Calculated properties

BiPd3 (space group #51), neutral vacancy on the Bi sublattice (V(Bi)) (site 1 of 2), supercell of 32 atoms by r2SCAN -> DOS within ~0.4 eV of E_F 0.551 states/eV per atom
CrMoAsP3 (space group #8) by PBEsol -> DOS within ~0.4 eV of E_F 0.379 states/eV per atom, mixing energy relative to MoCrAs4 and MoCrP4 in the Cm structure 33.44 meV/atom
NbRuO4 (space group #113) by PBEsol -> DOS within ~0.4 eV of E_F 0.352 states/eV per atom
Ru3Sc3Ge2Si (space group #189) by PBEsol -> DOS within ~0.4 eV of E_F 0.328 states/eV per atom
VPtGa (space group I4mm), neutral Pt vacancy, 27-atom cell by PBEsol -> DOS within ~0.4 eV of E_F 0.730 states/eV per atom
IrFe26 (space group #225) by HSE06 -> DOS within ~0.4 eV of E_F 0.491 states/eV per atom, spin polarization around the Fermi energy -54.91 %, maximum spin magnetic moment on a single atom 2.981 Bohr magnetons
In2AuBaGe (space group #107), neutral In-on-Au antisite defect (In(Au)), supercell of 25 atoms by rev-vdW-DF2 -> DOS within ~0.4 eV of E_F 0.333 states/eV per atom
PtPd6Cu (space group P4/mmm) by MS-B86bl -> DOS within ~0.4 eV of E_F 1.414 states/eV per atom
Ir7Nb5 (space group #25), neutral vacancy on the Ir sublattice (V(Ir)) (site 3 of 5), supercell of 24 atoms by MS0 -> DOS within ~0.4 eV of E_F 0.816 states/eV per atom
CoYBN (space group #129), neutral Y self-interstitial (Y(i)), supercell of 32 atoms by HSE06 -> DOS within ~0.4 eV of E_F 0.194 states/eV per atom
AlPd2Sr (space group #166), Ca at the Sr position (Ca(Sr)), substituted fraction x = 1/8 by HSE06 -> DOS within ~0.4 eV of E_F 0.374 states/eV per atom
Ta3TiCu6Ga2 (space group Cm) by v2-sregTM -> DOS within ~0.4 eV of E_F 0.855 states/eV per atom
ScZnVO4 (space group Imma), neutral Sc-on-V antisite, 28-atom cell by PBEsol -> DOS within ~0.4 eV of E_F 0.295 states/eV per atom, spin polarization around the Fermi energy 95.24 %, total spin magnetic moment of the cell 5.999 Bohr magnetons, maximum spin magnetic moment on a single atom 1.519 Bohr magnetons
Al2CuNi (space group #225), Zn at the Al position (Zn(Al)), substituted fraction x = 1/16 by WC -> DOS within ~0.4 eV of E_F 0.252 states/eV per atom
TiTa2NiAl8 (space group Fmmm) by PBEsol -> DOS within ~0.4 eV of E_F 0.494 states/eV per atom
ordered InAs0.25Sb0.75 (space group #2), neutral In-on-Sb antisite defect (In(Sb)) (site 2 of 2), supercell of 32 atoms by r2SCAN -> DOS within ~0.4 eV of E_F 0.462 states/eV per atom
LaTa4O12 (space group Im-3m), neutral La interstitial, 34-atom cell by r2SCAN -> DOS within ~0.4 eV of E_F 0.136 states/eV per atom
OsCeSi3 (space group #107) by PBEsol -> DOS within ~0.4 eV of E_F 1.579 states/eV per atom
Ir4Mo11La (space group #1), long dopant–dopant distance by vdW-DF-cx (remark: doubtful: the cells may differ in a second way, such as a distortion that only some of them made, so their differences needn't come from the stated change) -> DOS within ~0.4 eV of E_F 1.015 states/eV per atom
CoRh2Ru2 (space group #71) by mBEEF -> DOS within ~0.4 eV of E_F 0.991 states/eV per atom, spin polarization around the Fermi energy -3.70 %, maximum spin magnetic moment on a single atom 1.631 Bohr magnetons
Co3ZrB2 (space group #166), Ti at the Zr position (Ti(Zr)) (site 1 of 2), substituted fraction x = 1/6 by r2SCAN -> DOS within ~0.4 eV of E_F 0.510 states/eV per atom
Ta4Mo2Zn3Ga (space group Amm2) by AM05 -> DOS within ~0.4 eV of E_F 0.461 states/eV per atom
ScNiSn (space group Pnma) by r2SCAN -> DOS within ~0.4 eV of E_F 0.491 states/eV per atom
Pd3IrSc2Si4 (space group #115), neutral Si-on-Pd antisite defect (Si(Pd)) (5-fold site), supercell of 40 atoms by PBEsol -> DOS within ~0.4 eV of E_F 0.395 states/eV per atom
Mn2ZnC (space group P63/mmc), neutral Zn vacancy, 32-atom cell by r2SCAN -> DOS within ~0.4 eV of E_F 0.441 states/eV per atom, spin polarization around the Fermi energy -43.16 %, total spin magnetic moment of the cell 40.44 Bohr magnetons, maximum spin magnetic moment on a single atom 2.731 Bohr magnetons
Y6CSe5 (space group C2/m), neutral Se interstitial, 36-atom cell by rev-vdW-DF2 -> DOS within ~0.4 eV of E_F 0.353 states/eV per atom
InRh2P (space group #59) by optPBE-vdW -> DOS within ~0.4 eV of E_F 0.334 states/eV per atom
Pt3SrSi2 (space group #194), Ir at the Pt position (Ir(Pt)) (7-fold site), substituted fraction x = 1/18 by HSE06 (remark: doubtful) -> DOS within ~0.4 eV of E_F 0.361 states/eV per atom
MgHf12Al3 (space group P4/mmm), neutral Hf vacancy (site 2 of 5), 32-atom cell by PBEsol -> DOS within ~0.4 eV of E_F 0.789 states/eV per atom
Nb2Mn3Rh (space group P63/mmc), neutral Nb-on-Rh antisite, 36-atom cell by MS-B86bl -> DOS within ~0.4 eV of E_F 1.084 states/eV per atom
MoW3Ge2Si6 (space group #12), neutral W-on-Ge antisite defect (W(Ge)), supercell of 36 atoms by PBEsol -> DOS within ~0.4 eV of E_F 0.262 states/eV per atom
TaN (space group P-62m) by HSE06 -> DOS within ~0.4 eV of E_F 0.078 states/eV per atom